Simulation summary

SiF$_{4}$ [I$\bar{4}$3m]
functional: r2SCAN+rVV10
formation enthalpy: -3.4 eV/atom